DFT results

Cu12Sn3Sb (#25), under biaxial strain of +1.5% in the (001) plane by r²SCAN → largest Cu–ligand distance in the first coordination shell 2.942 Å, relative change in the (001) interplanar spacing -2.523 %
perovskite caesium cadmium fluoride, under biaxial strain of -1% in the (001) plane by HSE06@PBE → calculated bandgap 5.31 eV